TaNb2N3 [No. 12] by r2SCAN -> volume 10.7 Å³/atom